compound  case  functional  remark  result
amorphous phase of In-Ga-Zn-O with 1:3:2 cation stoichiometry  O atom (bonded to 2 In and 1 Ga at 1.86 to 2.27 Å), defect-free, quenched sample 5  r²SCAN with semicore states  such values missed their lab check; a learned potential made the glass  ¹⁷O quadrupole coupling constant (C_Q) 4.51 MHz
bare Pt(111) slab  C atom (in C10H9Ru; bonded to H, 2 C and Ru; one of 9 alike) of the adsorbed product of the step RuCp2 → C10H9Ru* + H* (RuCp2 dissociates at a C-H bond of a ring), coverage 0.94 per nm²  RPBE ΔSCF on r²SCAN+rVV10 geometries  its lab check passed, but had no case like this; the program warned about the relaxation's electronic state; the product may have lower forms; a charge-transfer final state, so the main line may lie higher  Fermi-referenced C 1s XPS binding energy calibrated to a single measured peak 284.84 eV
amorphous InGaZnO4 generated with a cooling rate of 3 K/ps  O atom (neighbours Zn at 1.92 Å (which has 4 O), Zn at 1.96 Å (4 O), In at 2.27 Å (5 O), In at 2.27 Å (6 O); 2.49 Å from the defect) at an O vacancy (charge +2; the missing O was bonded to 2 In and 1 Zn; nearest metals In at 2.2 Å, Zn at 2.5 Å, Ga at 2.9 Å, In at 3.4 Å and Zn at 3.5 Å)  r2SCAN  such values missed their lab check; a learned potential made the glass; the sign means little, as η is near 1  ¹⁷O quadrupole coupling constant (C_Q) 3.99 MHz; asymmetry parameter η of the electric field gradient tensor 0.97
the gas-phase dissociation MoCl(OH) → MoCl + OH  -  CCSD(T)//ωB97X-D3(BJ)  not checked against measurements  ΔE_diss(0 K) 4.09 eV
amorphous phase of In-Ga-Zn-O with 1:1:2 cation stoichiometry  O atom (neighbours Ga at 1.81 Å (which has 4 O), Zn at 2.04 Å (4 O), Zn at 2.14 Å (4 O), In at 2.15 Å (6 O); 2.49 Å from the defect) at interstitial H (charge -1; as H on metal; nearest metals Zn at 1.7 Å, Zn at 1.7 Å, Ga at 2.5 Å, Zn at 3.0 Å and Ga at 3.2 Å)  r2SCAN  not checked against measurements; a learned potential made the glass; usually not the lowest form at this charge; without the cell's charged background, about 0.2 eV higher per unit of positive charge; with the core hole its sign may differ  initial-state O 1s core-level binding energy shift relative to the O average in the defect-free film -0.16 eV; initial-state O 1s core-level shift (CLS) from the same atom's binding energy in the pristine structure -0.54 eV
amorphous phase of In-Ga-Zn-O with 2:1:1 cation stoichiometry  Ga atom (bonded to 4 O at 1.80 to 1.96 Å), defect-free, quenched sample 2  r2SCAN  such values missed their lab check; a learned potential made the glass  C_Q(⁷¹Ga) 21.2 MHz; asymmetry parameter η of the electric field gradient tensor 0.85
OH⁺ + SnF3 + 2e⁻ fragmentation channel of gas-phase SnF3(OH) under electron impact  -  r²SCAN-D4//ωB97X-D3(BJ)  not checked against measurements  0 K thermochemical limit for the reaction 16.45 eV
gas-phase dissociative electron attachment e⁻ + ZnCl(OPh) → Zn(OPh) + Cl⁻  -  PBE0-D3(BJ)//ωB97X-D3(BJ)  not checked against measurements  0 K thermochemical limit for the reaction 0.85 eV
Sc-doped wurtzite GaN with Sc on 16.7% of cation sites  (0001) film at 0% biaxial strain, one quasi-random Ga40Sc8N48 cell, single domain  r²SCAN+rVV10  -  clamped-ion piezoelectric constant e33 -0.89 C/m²; e33 − e33^(0), with e33^(0) the clamped-ion term 2.10 C/m²; clamped-ion elastic modulus C33 408 GPa
dissociative electron ionisation of an isolated GeOI molecule giving neutral GeI, O⁺ and 2 outgoing electrons  -  CCSD(T)//ωB97X-D3(BJ)  not checked against measurements  0 K thermochemical limit for the reaction 17.71 eV
monoclinic hafnium oxide  Sn_Hf center, charge 0  r2SCAN  -  q_Bader(Hf) averaged over 2 atoms 3.5 Å from the defect center 2.66 e; Bader atomic charge at a single O site (distance to defect centre: 3.6 Å) -1.29 e; Bader atomic charge at a single Hf site (distance to defect centre: 3.6 Å) 2.65 e
the gas-phase dissociative ionization e⁻ + BMe(NEt2) → BMe⁺ + NEt2 + 2 e⁻  -  r²SCAN-D4//ωB97X-D3(BJ)  not checked against measurements  0 K thermochemical limit for the reaction 12.63 eV
N2H4* decomposition to 2 NH2* on the (110) surface of molybdenum already carrying 2.3 cyclopentadienyl (Cp) groups per square nanometer  1.75 nm² cell  harmonic transition-state theory on RPBE//rev-vdW-DF2  -  log10 of the forward rate coefficient in s⁻¹ at 200 °C 11.6; log10 of the forward rate coefficient in s⁻¹ at 300 °C 11.9; log10 of the forward rate coefficient in s⁻¹ at 400 °C 12.1; common logarithm of the rate constant of the back reaction in s⁻¹ per site, at 300 °C and unit coverages -12.4
hydroxylated α-Al2O3(0001), with 15.3 bridging OH per nm²  band of the Al-O stretch of OH bonded to two Al (mixed with the bend of OH bonded to two Al; motion of the slab's own bonds; the higher in wavenumber of 2 such; one mode per cell) at the reacting site after the step O-H* + MoOCl4 → O-MoOCl3* + HCl, 1.4 nm² cell  PBEsol  such values missed their lab check in r2SCAN+rVV10; the product may have lower forms; less sure, as it couples to atoms that were held  harmonic wavenumber 712 cm⁻¹
the gas-phase dissociation nOctSH → CH3CH2CH2CH2CH2CH2CH2 + CH2SH  parent molecule: 1-octanethiol  r²SCAN-D4//ωB97X-D3(BJ)  not checked against measurements  ΔE_diss(0 K) 3.12 eV
am-Ga2O3  Ga atom (bonded to 4 O and 1 H; to 5 O without the defect; 1.92 Å from the defect) at an O vacancy holding two H (charge +2; as one H on metal and a hydroxyl; the missing O was bonded to 3 Ga; nearest metals Ga at 1.8 Å, Ga at 1.9 Å, Ga at 2.2 Å, Ga at 2.8 Å and Ga at 2.9 Å)  r2SCAN  not checked against measurements; a learned potential made the glass; without the cell's charged background, about 0.2 eV higher per unit of positive charge; with the core hole its sign may differ  initial-state Ga 1s core-level binding energy shift relative to the Ga average in the defect-free film 0.91 eV; initial-state Ga 1s core-level shift (CLS) from the same atom's binding energy in the pristine structure 0.82 eV
Ru(0001) (clean surface)  reaction Hf(NMe2)4 → Hf(NMe2)3* + NMe2* (Hf(NMe2)4 = tetrakis(dimethylamido)hafnium) at a full inhibitor layer of hexanethiol (bound by HexSH → C6H13S* + ½ H2; 5.7 per nm²), 1.57 nm² cell, gas at 10 Pa  transition-state theory on rev-vdW-DF2//r²SCAN+rVV10  not checked against measurements; from a constrained structure, not a true saddle; the inhibitors move aside, over an unknown barrier; with estimated vibrations  log10 of the rate constant from the adsorbed state in s⁻¹ at 250 °C -77.2
isolated system of two neutral hydrogen atoms  lowest electronic state found, spin-unrestricted  scalar-relativistic r²SCAN  -  ⟨S²⟩ at 0.25 Å 0.00; ⟨S²⟩ at 0.3 Å 0.00; ⟨S²⟩ at 0.35 Å 0.00; ⟨S²⟩ at 0.4 Å 0.00; ⟨S²⟩ at 0.45 Å 0.00; ⟨S²⟩ at 0.5 Å 0.00
amorphous AlF3 (a-AlF3)  top Al atom (originally bonded to 5 F) carrying 2 Br (the surface has 2 F fewer), 1.39 nm² cell  r²SCAN+rVV10  one site of one small amorphous model  atomic charge of Al from Bader analysis 2.55 e; Σq_Bader over the ligands -1.54 e; outward shift of the Al atom 0.10 Å; minimum bond length of the Al atom to the surface 1.81 Å; number of bonds anchoring the aluminum atom to the surface that remain 3
rutile TiO2 with 1 Al for Ti and 1 interstitial H in 8 formula units  lowest arrangement found, (101) film clamped to the lattice of IrO2, space group P1, the ideal rutile cell's axes, single domain at 0 K and fixed strain  r²SCAN+rVV10 with PBEsol's Born charges and ε∞  this method missed its lab check; for one orientation of the dopants; the cell is polar, so this may be a frozen ferroelectric's response; undoped rutile TiO2 comes out much too soft  mean static dielectric constant ε_0 111; out-of-plane static dielectric constant 119; a-axis static dielectric constant 126; static relative permittivity along the b axis 86.2; static ε_r along c 122
CCdTi2 MAX phase  r2SCAN structure  r²SCAN + SOC  -  mean Fermi velocity v_F 5.03 ×10⁵ m/s
amorphous oxide of In and Zn in the atomic ratio 2:1  In atom (bonded to 5 O; 3.90 Å from the defect) at an O vacancy holding one H (charge +1; as H on metal; the missing O was bonded to 4 In; nearest metals In at 2.1 Å, In at 2.2 Å, In at 2.6 Å, In at 3.0 Å and In at 3.5 Å)  LAK on r²SCAN geometries  such values missed their lab check, which had only other elements; a learned potential made the glass  indium-115 quadrupolar coupling C_Q -112 MHz
dissociation of adsorbed SiFI2 into SiI2* and F* on Si-terminated Mo3Si(110)  -  rev-vdW-DF2  this method missed its lab check  activation barrier relative to the adsorbed reactant 1.10 eV
an adlayer of atomic O on Ir(111)  1.03 nm² cell  optB88-vdW//rev-vdW-DF2  -  integral formation energy per adsorbate at 1.0 nm⁻², referred to gaseous O2 -1.99 eV; integral formation energy per adsorbate at 3.9 nm⁻², referred to gaseous O2 -1.91 eV; integral formation energy per adsorbate at 5.8 nm⁻², referred to gaseous O2 -1.83 eV; integral formation energy per adsorbate at 7.8 nm⁻², referred to gaseous O2 -1.77 eV; integral formation energy per adsorbate at 9.7 nm⁻², referred to gaseous O2 -1.61 eV; integral formation energy per adsorbate at 11.6 nm⁻², referred to gaseous O2 -1.46 eV